Computed values

formula & space group & system & measured & functional & calculated lowest direct bandgap [eV] \\
\hline
MgTiO$_3$ & Pm-3m & at 8 GPa & MgTiO3 (R-3) at ambient pressure: band gap = 3.7 eV (298 K) & DFT-PBE & 2.322 \\